Simulation summary

Calculations on the reaction C6H18NSi2* → CH3* + C5H15NSi2* at a full inhibitor layer of hexamethyldisilazane (bound by SiMe3(NHSiMe3) → Si2C6H18N* + ½ H2; 1.7 per nm²) on TiN (100), bare (1.78 nm² cell) with RPBE//r2SCAN+rVV10 (remark: r2SCAN+rVV10 missed its lab check on layers' densities and losses; an unconfirmed saddle; the saddle may be that of another motion) yield an energy barrier of 2.08 eV.

With ωB97M-V//r2SCAN+rVV10, we obtain for the reaction Si-H* + Hf(NEtMe)4 → Si-Hf(NEtMe)3* + HNEtMe (Hf(NEtMe)4 = tetrakis(ethylmethylamido)hafnium) on Si(110), with one H on each top Si atom (1.25 nm² cell) (remark: r2SCAN+rVV10 missed its lab check on barriers; a higher saddle may lie on the way; crowded by its periodic images) a barrier height measured from the adsorbed state of 0.95 eV.